Computed values

formula  space group  theory  result
C6H20BGaO  P-1  r2SCAN+rVV10  C44 0.4 GPa; C55 2.1 GPa; C66 5.9 GPa; C14 -0.5 GPa; C15 -0.1 GPa; C16 -0.1 GPa
Zr2Zn  I4/mcm  r2SCAN  C11 177 GPa; C12 56.5 GPa; C13 80.4 GPa; C33 156 GPa; C44 13.9 GPa; C66 61.5 GPa
NbW2B4  Immm  r2SCAN  C11 614 GPa; C12 201 GPa; C13 201 GPa; C22 539 GPa; C23 244 GPa; C33 587 GPa
ordered LiTe0.5S1.5  P2_1/c  r2SCAN  C11 56.4 GPa; C12 13.1 GPa; C13 12.9 GPa; C22 51.5 GPa; C23 12.8 GPa; C33 49.3 GPa
BaGaIO6  P312  r2SCAN  C11 201 GPa; C12 91.7 GPa; C13 52.5 GPa; C33 125 GPa; C44 37.3 GPa; C15 -17.7 GPa
Ag2FeO4  Fddd  r2SCAN+U  C11 158 GPa; C12 46.1 GPa; C13 115 GPa; C22 89.5 GPa; C23 45.7 GPa; C33 229 GPa
Ti2O(PO4)2·2H2O  P-1  r2SCAN  C24 24.9 GPa; C25 1.0 GPa; C26 -1.7 GPa; C34 24.6 GPa; C35 17.8 GPa; C36 0.9 GPa
YCuGa  C2/m  r2SCAN  C44 46.7 GPa; C55 46.0 GPa; C66 61.2 GPa; C15 -0.6 GPa; C25 18.1 GPa; C35 1.9 GPa
FeAl5  Pmma  r2SCAN  C44 37.6 GPa; C55 65.8 GPa; C66 95.4 GPa
BeSe  P63/mmc  r2SCAN  C11 151 GPa; C12 86.3 GPa; C13 40.5 GPa; C33 196 GPa; C44 5.8 GPa
MgAgAu4Al2  R-3m  r2SCAN  C11 173 GPa; C12 109 GPa; C13 94.5 GPa; C33 182 GPa; C44 19.4 GPa; C14 -21.3 GPa
NbVO4  C2/c  r2SCAN+U  C46 -10.6 GPa
CaIrF6  R-3  r2SCAN  C11 25.2 GPa; C12 -0.7 GPa; C13 15.7 GPa; C33 46.2 GPa; C44 26.3 GPa; C14 -12.8 GPa
FeSi-type ZrSb  -  r2SCAN  C11 214 GPa; C12 57.9 GPa; C44 50.5 GPa
YMn8Fe4  Cm  r2SCAN  C46 -1.1 GPa
Ba2Ir3O8  C2/m  r2SCAN  C46 0.6 GPa